First-principles data

NbS2 (R3m, No. 160), two-dimensional crystal, 1 monolayer | HSE06+D3(BJ) | D(E) averaged from about 0.2 eV below to about 0.2 eV above EF: 0.520 states/eV per atom